Within DFT-r2SCAN, Cd₁₅Be₈ZrO₂₄ (P1, #1) is found to have a formation energy of -1.84 eV/atom. Within DFT-r2SCAN, Hf₃In₂N₂ (R3̄m, #166) is found to have a formation energy of -1.11 eV/atom. Within DFT-r2SCAN, Mn₅Ge (Cmmm, #65) is found to have a formation energy of -0.09 eV/atom. ZrGeTe (P4/nmm) was studied in r2SCAN+D4, where its formation energy equals -0.91 eV/atom.